Simulation summary

BiP in R3m, rhombohedral, (11-20) face, 8.1 Å slab; PBEsol; surface energy γ: 0.48 J/m²
CoNiAl2, (110) film, about 8 Å thick, with Si for the outermost Al; PBEsol (remark: doubtful); net magnetization: 0.08 Bohr magnetons per atom
CaLaAlO4 in I4mm; PBEsol; computed lowest direct band-gap energy E_dir: 3.393 eV
In, (001)-cut slab, thickness ≈ 7 Å, Ni substituted for the outermost In; PBEsol; density of states N(E) averaged over approximately E_F ± 0.2 eV: 1.059 states/eV per atom; near-E_F spin polarization: -15.95 %; max. atomic spin moment m_s: 0.207 μB